Calculated properties

SnF₄ (I4/mmm), atomically thin sheet, 3 layers by HSE06@PBE => calculated Eg^dir 6.047 eV